Simulation summary

According to r²SCAN+D3(BJ)-ATM, monoclinic As4O3S3 (space group No. 5) has a ΔEf of -0.7 eV per atom.
At the PBE+D3(BJ) level, trigonal LiAu2 intermetallic (space group No. 164) shows a ΔEf of -0.3 eV per atom.